Computed values

ScPd4ZnGa2 (P4/mmm); PBEsol; DOS within ~0.2 eV of EF 0.496 states/eV per atom; Hill-averaged shear modulus GH 36.66 GPa; Young's modulus E in the Hill approximation 101.9 GPa; C11 232.6 GPa; C12 87.99 GPa; C13 146.0 GPa
Ba4AsSe2F (P2/m); DSH; calculated band gap 1.84 eV